RhCuAl2 (space group P4/mmm) by DFT-r2SCAN -> average DOS within approximately ±0.2 eV of the Fermi level 0.279 states/eV per atom, mean Fermi speed 7.402 10⁵ m/s